{"compound": "Mg(OH)₂·H₂O", "space_group": "#5", "method": "HSE06 hybrid DFT", "calculated energy gap [eV]": 5.3}